{"compound": "perovskite BaSnO3(100) surface", "system": "against: water", "method": "band alignment (HSE06, as a correction to r²SCAN+rVV10)", "remark": "from the mean of two faces 2.0 eV apart", "energy difference E_C − E(H⁺/H₂) at pH 7 (HSE06, vacuum scale) [eV]": 0.99, "HSE06 driving force for water oxidation at pH 7 [eV]": 0.42, "HSE06 limiting driving force for water splitting at pH 7 on the most stable surface [eV]": 0.42}
{"compound": "AgNbO3(0001) surface", "space_group": "R-3", "system": "against: water", "method": "band alignment (HSE06, as a correction to r²SCAN+rVV10)", "energy difference E_C − E(H⁺/H₂) at pH 7 (HSE06, vacuum scale) [eV]": 1.65, "HSE06 driving force for water oxidation at pH 7 [eV]": 0.98, "HSE06 limiting driving force for water splitting at pH 7 on the most stable surface [eV]": 0.98}
{"compound": "GeSi7C8(11-20) surface", "space_group": "P63mc", "system": "against: water", "method": "band alignment (HSE06, as a correction to r²SCAN+rVV10)", "energy difference E_C − E(H⁺/H₂) at pH 7 (HSE06, vacuum scale) [eV]": 0.77, "HSE06 driving force for water oxidation at pH 7 [eV]": 1.09, "HSE06 limiting driving force for water splitting at pH 7 on the most stable surface [eV]": 0.77}
{"compound": "paraelectric LiNbO3(11-26) surface", "method": "band alignment (HSE06, as a correction to r²SCAN+rVV10)", "remark": "a learned potential puts a cut that couldn't be used 0.10 J/m² lower; the crystal distorts in a learned potential", "energy difference E_C − E(H⁺/H₂) at pH 7 (HSE06, vacuum scale) [eV]": -0.20, "HSE06 driving force for water oxidation at pH 7 [eV]": 2.94, "HSE06 limiting driving force for water splitting at pH 7 on the most stable surface [eV]": -0.20}